Computed values

According to optB88-vdW, a neutral antimony-on-gold antisite (next to 5 In and 3 Sb) in rhombohedral Au₂In₃Sb (R3m, rhombohedral) (under +2% of biaxial strain in the (0001) plane (on the ordered crystal's own axes), 24-atom cell, from the pure elements) (remark: doubtful: it includes the strain energy of another functional's geometry) has a ΔEf of 1.87 eV.
According to PBEsol, a neutral sulfur vacancy in hexagonal TaWS₂Se₂ (P6̄m2, hexagonal) (24-atom cell, from the pure elements) (remark: doubtful: it includes the strain energy of another functional's geometry) has a ΔEf of 3.93 eV.
According to r2SCAN, a neutral Ga vacancy in CuAu-I ordered InGaAs2 (P-4m2) (32-atom cell, from the pure elements) has a ΔEf of 3.78 eV.
At the PBE level, a neutral bromine vacancy in tetragonal SrHBr (P4/nmm, tetragonal) (24-atom cell, from the pure elements) (remark: doubtful: it includes the strain energy of another functional's geometry) shows a ΔEf of 3.86 eV.
At the LDA level, a neutral platinum-on-germanium antisite in tetragonal Ti₂Pt₂SiGe (P4̄m2, tetragonal) (24-atom cell, from the pure elements) shows a ΔEf of 2.49 eV.
According to r2SCAN, a neutral fluorine interstitial defect in monoclinic Cd₂Hg₃Se₂Te₃ (Cm, monoclinic) (30-atom cell, from the pure elements) (remark: doubtful: it includes the strain energy of another functional's geometry) has a ΔEf of -2.20 eV.
According to PBEsol, a neutral palladium vacancy (14-fold site) in trigonal Pd₃AuSn₂ (P3̄m1, trigonal) (36-atom cell, from the pure elements) has a ΔEf of 0.80 eV.
According to MACE-MPA-0 (machine-learned potential), a neutral Hf vacancy (site 1 of 3) in Hf3Ti2NbN6 (Pm) (24-atom cell, from the pure elements) has a ΔEf of 3.77 eV.
According to revPBE+D3(BJ), a neutral tin vacancy in orthorhombic BaPbSn₂O₆ (Amm2, orthorhombic) (30-atom cell, from the pure elements) (remark: doubtful: it includes the strain energy of another functional's geometry) has a ΔEf of 7.34 eV.
At the r2SCAN level, a neutral yttrium vacancy (site 2 of 2) in triclinic YScAlN₃ (P1, triclinic) (24-atom cell, from the pure elements) shows a ΔEf of 8.50 eV.
At the PBE level, a neutral lithium-on-tin antisite (site 1 of 2) in rhombohedral LiAlSn₂O₆ (R3, rhombohedral) (40-atom cell, from the pure elements) (remark: doubtful: it includes the strain energy of another functional's geometry) shows a ΔEf of 5.22 eV.
At the PET-OMat-S (machine-learned potential) level, a neutral selenium vacancy (next to 3 Sn) in a sheet of HfSn₂S₄Se₂ (27-atom cell, from the pure elements) shows a ΔEf of 0.84 eV.
At the PBE level, a neutral F vacancy in CaF2 (I4/mmm) (under +1% of biaxial strain in the (001) plane, 24-atom cell, Ca-rich) shows a ΔEf of 0.67 eV.
At the r²SCAN+SOC level, a neutral silicon vacancy (next to 5 Si, 3 Ta and 2 W) in monoclinic TaW₂Si₆ (C2/m, monoclinic) (27-atom cell, from the pure elements) (remark: doubtful: it includes the strain energy of another functional's geometry) shows a ΔEf of 2.80 eV.
At the PBEsol+D3 level, a neutral S-on-In antisite (next to 1 In, 1 Se and 2 Te) in In2Ga2S2TeSe (P31m) (24-atom cell, from the pure elements) (remark: doubtful: it includes the strain energy of another functional's geometry) shows a ΔEf of 1.11 eV.
At the PET-OMat-S (machine-learned potential) level, a neutral indium-on-sodium antisite in cubic Na₃AgIn₂ (Fd3̄m, cubic) (24-atom cell, from the pure elements) shows a ΔEf of 0.15 eV.
At the PBEsol level, a neutral rhodium-on-aluminum antisite (next to 6 Cu and 2 Rh) in orthorhombic RhCuAl₂ (Pmm2, orthorhombic) (24-atom cell, from the pure elements) shows a ΔEf of 0.06 eV.
According to AM05, a neutral oxygen vacancy (next to 2 Zr) in tetragonal HfZrO₄ (P4̄m2, tetragonal) (24-atom cell, from the pure elements) (remark: doubtful: it includes the strain energy of another functional's geometry) has a ΔEf of 6.15 eV.
According to PBE, a neutral indium vacancy (3-fold site) in rhombohedral In₂NAs (R3m, rhombohedral) (under -2% of biaxial strain in the (0001) plane (on the ordered crystal's own axes), 28-atom cell, from the pure elements) has a ΔEf of 1.93 eV.
According to PBEsol, a neutral Ge vacancy (next to 2 S and 1 Se) in a sheet of Ge2SSe (32-atom cell, from the pure elements) has a ΔEf of 0.91 eV.
According to r2SCAN, a neutral Cd vacancy in Cd2TeSe (C222) (under -3.6% of biaxial strain in the (110) plane ({100} on the underlying cubic axes), 32-atom cell, from the pure elements) (remark: doubtful: it includes the strain energy of another functional's geometry) has a ΔEf of 2.71 eV.
At the PET-MAD-S 1.6 (machine-learned potential) level, the neutral selenium self-interstitial in trigonal Sn₃SeTe₂ (P3̄m1, trigonal) (24-atom cell, from the pure elements) shows a ΔEf of 1.50 eV.
At the r2SCAN level, a neutral K-on-Mg antisite in K6MgO4 (P63mc) (44-atom cell, from the pure elements) shows a ΔEf of 5.13 eV.
According to PET-OMat-S (machine-learned potential), a neutral gallium-on-aluminum antisite in monoclinic InGa₂AlAs₄ (Pm, monoclinic) (32-atom cell, from the pure elements) has a ΔEf of 0.31 eV.